First-principles data

tetragonal Mg2HfIn (P4/mmm, No. 123), Cd on the In site, site fraction 1/8
functional: HSE06
density of states N(E) averaged over approximately E_F ± 0.4 eV: 0.381 states/eV per atom

beta-Mn-type Mo3Co2N
functional: r2SCAN+rVV10
density of states N(E) averaged over approximately E_F ± 0.4 eV: 0.812 states/eV per atom
spin polarization near the Fermi level: -46.15 %
largest atomic spin magnetic moment: 1.629 μ_B

xifengite (Fe5Si3)
functional: optPBE-vdW
density of states N(E) averaged over approximately E_F ± 0.4 eV: 0.902 states/eV per atom
spin polarization near the Fermi level: -28.05 %
largest atomic spin magnetic moment: 1.641 μ_B
observed: ordered moment = 1.05 μB (Mn5Si3 type, for Fe, one of two inequivalent Fe sites)

Heusler FeCo2Ge (Fm-3m)
functional: HSE06
density of states N(E) averaged over approximately E_F ± 0.4 eV: 0.132 states/eV per atom
spin polarization near the Fermi level: 78.37 %
largest atomic spin magnetic moment: 3.309 μ_B

triclinic MnAsSe2S2 (P-1, No. 2)
functional: LDA
density of states N(E) averaged over approximately E_F ± 0.4 eV: 0.353 states/eV per atom
spin polarization near the Fermi level: -18.41 %
largest atomic spin magnetic moment: 2.615 μ_B

TiV2C2 (Immm), N substituting for C, 7.14% N
functional: PBEsol
density of states N(E) averaged over approximately E_F ± 0.4 eV: 0.425 states/eV per atom

L12-ordered Fe3Pt, Zn on the Pt site, with 25% zinc
functional: PBEsol
density of states N(E) averaged over approximately E_F ± 0.4 eV: 1.196 states/eV per atom
spin polarization near the Fermi level: -26.72 %
net magnetic moment of the simulation cell (spin only): 31.14 μ_B
largest atomic spin magnetic moment: 2.554 μ_B

orthorhombic Ca2Pd4Ge3Si (C222, No. 21)
functional: PBEsol
density of states N(E) averaged over approximately E_F ± 0.4 eV: 0.459 states/eV per atom

monoclinic NiPdIr4Si4 (C2/m, No. 12)
functional: r2SCAN
density of states N(E) averaged over approximately E_F ± 0.4 eV: 0.421 states/eV per atom
G_VRH: 51.27 GPa
Hill-averaged Young's modulus: 143.0 GPa
energy relative to the composition-weighted average of NiIr2Si2 and PdIr2Si2 in their P-3m1 forms: 7.554 meV per atom
ν_VRH: 0.395
longitudinal sound velocity v_l (polycrystalline): 4.858 km s⁻¹

hexagonal Sc10Ge3Te3 (P-62m, No. 189), neutral Sc on the Te site, cell size N_atoms = 32
functional: vdW-DF3-opt2
density of states N(E) averaged over approximately E_F ± 0.4 eV: 0.934 states/eV per atom

orthorhombic Ti5Ir6Zn (Immm, No. 71)
functional: HSE06
density of states N(E) averaged over approximately E_F ± 0.4 eV: 0.426 states/eV per atom

monoclinic Mg6Ag5Sn (C2/m, No. 12)
functional: r2SCAN
density of states N(E) averaged over approximately E_F ± 0.4 eV: 0.267 states/eV per atom

trigonal Pt3S2Se2Te2 (P3m1, No. 156), neutral Pt on the Te site (site 2 of 2), cell size N_atoms = 36
functional: rev-vdW-DF2
density of states N(E) averaged over approximately E_F ± 0.4 eV: 0.303 states/eV per atom

Mg2Sc3Hf (P4/mmm), neutral Mg vacancy, 24-atom cell
functional: rev-vdW-DF2
density of states N(E) averaged over approximately E_F ± 0.4 eV: 1.268 states/eV per atom

TaW2S5Se (Cm), P substituting for S (site 3 of 3), 5% P
functional: optB88-vdW
density of states N(E) averaged over approximately E_F ± 0.4 eV: 0.427 states/eV per atom

rhombohedral Cr7Ge (R-3m, No. 166), pair in the close arrangement
functional: PBEsol
density of states N(E) averaged over approximately E_F ± 0.4 eV: 0.757 states/eV per atom
net magnetic moment of the simulation cell (spin only): 0.000 μ_B
largest atomic spin magnetic moment: 0.000 μ_B
pair binding energy (negative = bound): 0.323 eV

La2Ir (P-3m1)
functional: SCAN+rVV10
density of states N(E) averaged over approximately E_F ± 0.4 eV: 0.755 states/eV per atom

hexagonal Ti3Cu4Si2 (P-62m, No. 189)
functional: vdW-DF-cx
density of states N(E) averaged over approximately E_F ± 0.4 eV: 0.514 states/eV per atom

tetragonal Pd2CuAl4 (P4/mmm, No. 123), Sn on the Al site, site fraction 1/16
functional: PBEsol
density of states N(E) averaged over approximately E_F ± 0.4 eV: 0.289 states/eV per atom

LaY2ScP4 (P2/m), Sn substituting for P (next to 1 La, 2 Sc and 3 Y), 1 in 16
functional: r2SCAN
density of states N(E) averaged over approximately E_F ± 0.4 eV: 0.213 states/eV per atom

alpha-Sr2VO4, Cl on the O site (next to 1 V), site fraction 1/20
functional: PBEsol
density of states N(E) averaged over approximately E_F ± 0.4 eV: 0.286 states/eV per atom
spin polarization near the Fermi level: 73.96 %
net magnetic moment of the simulation cell (spin only): 5.276 μ_B
largest atomic spin magnetic moment: 0.822 μ_B

monoclinic TiNb2WC2 (Pm, No. 6), N on the C site (next to 5 Nb and 1 Ti), site fraction 1/8
functional: vdW-DF3-opt2
density of states N(E) averaged over approximately E_F ± 0.4 eV: 0.492 states/eV per atom

HfVS2Se2, sheet
functional: PBEsol
density of states N(E) averaged over approximately E_F ± 0.4 eV: 0.490 states/eV per atom
spin polarization near the Fermi level: 59.47 %
largest atomic spin magnetic moment: 0.991 μ_B

hexagonal Zr5Sb3As (P6_3/mcm, No. 193)
functional: r2SCAN
density of states N(E) averaged over approximately E_F ± 0.4 eV: 0.529 states/eV per atom

tetragonal IrInO4 (I4_1md, No. 109)
functional: optB88-vdW
density of states N(E) averaged over approximately E_F ± 0.4 eV: 0.554 states/eV per atom

Ca2IrCuN (P4/mmm), neutral Ir vacancy, 30-atom cell
functional: r2SCAN
density of states N(E) averaged over approximately E_F ± 0.4 eV: 0.360 states/eV per atom

hexagonal Fe9ReGe8 (P-62m, No. 189), widely separated impurity pair
functional: HSE06
density of states N(E) averaged over approximately E_F ± 0.4 eV: 0.332 states/eV per atom
spin polarization near the Fermi level: -1.53 %
net magnetic moment of the simulation cell (spin only): 46.82 μ_B
largest atomic spin magnetic moment: 2.811 μ_B

Cr7Fe (R-3m)
functional: BEEF-vdW
density of states N(E) averaged over approximately E_F ± 0.4 eV: 0.976 states/eV per atom
spin polarization near the Fermi level: 13.77 %
largest atomic spin magnetic moment: 1.555 μ_B

orthorhombic Ba3Zn2Ge2 (Immm, No. 71)
functional: r2SCAN+SOC
density of states N(E) averaged over approximately E_F ± 0.4 eV: 0.522 states/eV per atom

tetragonal RuAl5 (I4/mcm, No. 140), neutral interstitial Al, cell size N_atoms = 24
functional: LAK
density of states N(E) averaged over approximately E_F ± 0.4 eV: 0.368 states/eV per atom

trigonal Eu2O2S (P-3m1, No. 164)
functional: r2SCAN
density of states N(E) averaged over approximately E_F ± 0.4 eV: 0.703 states/eV per atom
spin polarization near the Fermi level: 98.20 %
largest atomic spin magnetic moment: 6.101 μ_B

trigonal Sr2LaFe3O9 (P-3m1, No. 164)
functional: BEEF-vdW
density of states N(E) averaged over approximately E_F ± 0.4 eV: 0.347 states/eV per atom
spin polarization near the Fermi level: -44.81 %
largest atomic spin magnetic moment: 2.906 μ_B
observed: Sr2LaFe3O9 (phase not stated): ordered moment = 2.8 μB (for Fe, Fe5+ site, charge-ordered state, approximate, neutron diffraction)